First-principles data

compound, space group, theory, result
Bi2VO5, I4mm, DFT (r2SCAN), mass per unit volume 8.07 g cm⁻³; decomposition energy ΔEd (compound minus competing phases) 91 meV atom⁻¹; cohesive energy (E_coh) 4.68 eV atom⁻¹
YB3C3, "Pm-3n, cubic", DFT (r2SCAN), mass per unit volume 4.72 g cm⁻³; decomposition energy ΔEd (compound minus competing phases) 323 meV atom⁻¹; cohesive energy (E_coh) 6.60 eV atom⁻¹
Mg4W3Mo2N10H2, "Cmcm, orthorhombic", r²SCAN+rVV10, mass per unit volume 8.48 g cm⁻³; decomposition energy ΔEd (compound minus competing phases) 69 meV atom⁻¹; cohesive energy (E_coh) 5.56 eV atom⁻¹
YPd6Sn, "Fm-3m, cubic", DFT-LDA, mass per unit volume 11.19 g cm⁻³; density of states at the Fermi energy 0.26 per eV per atom
Lu2Tc3Ge, "P63/mmc, hexagonal", DFT (r2SCAN), mass per unit volume 11.26 g cm⁻³; decomposition energy ΔEd (compound minus competing phases) 25 meV atom⁻¹; cohesive energy (E_coh) 5.65 eV atom⁻¹; density of states at the Fermi energy 0.61 per eV per atom
Sc3AsSe2, "Immm, orthorhombic", DFT (r2SCAN), mass per unit volume 4.97 g cm⁻³; decomposition energy ΔEd (compound minus competing phases) 6 meV atom⁻¹; cohesive energy (E_coh) 5.12 eV atom⁻¹; density of states at the Fermi energy 0.49 per eV per atom
Ti3Au3C2, "R-3m, rhombohedral", DFT (r2SCAN), mass per unit volume 11.26 g cm⁻³; decomposition energy ΔEd (compound minus competing phases) 10 meV atom⁻¹; cohesive energy (E_coh) 5.62 eV atom⁻¹; density of states at the Fermi energy 0.37 per eV per atom
TaW3B4, "Imm2, orthorhombic", DFT (r2SCAN), mass per unit volume 15.29 g cm⁻³; decomposition energy ΔEd (compound minus competing phases) 1 meV atom⁻¹; cohesive energy (E_coh) 7.57 eV atom⁻¹; density of states at the Fermi energy 0.30 per eV per atom
CeNb2C3, "P-3m1, trigonal", DFT (r2SCAN), mass per unit volume 7.81 g cm⁻³; decomposition energy ΔEd (compound minus competing phases) 30 meV atom⁻¹; cohesive energy (E_coh) 7.15 eV atom⁻¹; density of states at the Fermi energy 0.47 per eV per atom
BaZr4Tc3Bi, "P4/nmm, tetragonal", DFT (PBEsol), mass per unit volume 8.16 g cm⁻³; decomposition energy ΔEd (compound minus competing phases) 9 meV atom⁻¹; density of states at the Fermi energy 0.76 per eV per atom
Lu15MgTi7SbO40, "P1, triclinic", r²SCANh, mass per unit volume 7.04 g cm⁻³; decomposition energy ΔEd (compound minus competing phases) 74 meV atom⁻¹
Cu6PtO8, "C2/m, monoclinic", DFT (r2SCAN), mass per unit volume 6.43 g cm⁻³; decomposition energy ΔEd (compound minus competing phases) 50 meV atom⁻¹; cohesive energy (E_coh) 4.14 eV atom⁻¹
Pb2LaCl2F5, Cmcm, r²SCAN+rVV10, mass per unit volume 7.05 g cm⁻³; decomposition energy ΔEd (compound minus competing phases) 58 meV atom⁻¹; cohesive energy (E_coh) 4.77 eV atom⁻¹
α-nickel molybdate, -, r²SCAN+rVV10, mass per unit volume 5.03 g cm⁻³; decomposition energy ΔEd (compound minus competing phases) 20 meV atom⁻¹; cohesive energy (E_coh) 5.58 eV atom⁻¹
NiPt6Al, "Fm-3m, cubic", DFT (r2SCAN), mass per unit volume 17.90 g cm⁻³; decomposition energy ΔEd (compound minus competing phases) 31 meV atom⁻¹; cohesive energy (E_coh) 5.68 eV atom⁻¹; density of states at the Fermi energy 0.96 per eV per atom
Sr4In, "Pbcm, orthorhombic", DFT (r2SCAN), mass per unit volume 3.21 g cm⁻³; decomposition energy ΔEd (compound minus competing phases) 55 meV atom⁻¹; cohesive energy (E_coh) 2.14 eV atom⁻¹; density of states at the Fermi energy 0.57 per eV per atom
NiZn2, "P-3, trigonal", DFT (r2SCAN), mass per unit volume 8.53 g cm⁻³; decomposition energy ΔEd (compound minus competing phases) 70 meV atom⁻¹; cohesive energy (E_coh) 2.68 eV atom⁻¹; density of states at the Fermi energy 0.35 per eV per atom
NaBa3CaSiS4, "I-4, tetragonal", DFT (r2SCAN), mass per unit volume 3.58 g cm⁻³; decomposition energy ΔEd (compound minus competing phases) 60 meV atom⁻¹; cohesive energy (E_coh) 4.48 eV atom⁻¹
BaCd2ZnTe4, "I-42m, tetragonal", r²SCAN+rVV10, mass per unit volume 5.98 g cm⁻³; cohesive energy (E_coh) 2.90 eV atom⁻¹; density of states at the Fermi energy 0.007 per eV per atom
Ta2Mo16H3Te24, "P-1, triclinic", DFT (r2SCAN), mass per unit volume 7.36 g cm⁻³; decomposition energy ΔEd (compound minus competing phases) 19 meV atom⁻¹; density of states at the Fermi energy 0.38 per eV per atom
Ga3MoTe5, "P312, trigonal", r²SCAN+rVV10, mass per unit volume 5.86 g cm⁻³; decomposition energy ΔEd (compound minus competing phases) 14 meV atom⁻¹; cohesive energy (E_coh) 3.43 eV atom⁻¹
Co6O7, "C2/m, monoclinic", r²SCAN+U+rVV10, mass per unit volume 5.83 g cm⁻³; decomposition energy ΔEd (compound minus competing phases) 138 meV atom⁻¹
Ba6Pd3Au, "P21/m, monoclinic", DFT (r2SCAN), mass per unit volume 5.76 g cm⁻³; decomposition energy ΔEd (compound minus competing phases) 28 meV atom⁻¹; cohesive energy (E_coh) 3.32 eV atom⁻¹; density of states at the Fermi energy 0.64 per eV per atom
In5Ga3N8, "P-4, tetragonal", DFT (r2SCAN), mass per unit volume 6.70 g cm⁻³; decomposition energy ΔEd (compound minus competing phases) 39 meV atom⁻¹; cohesive energy (E_coh) 3.94 eV atom⁻¹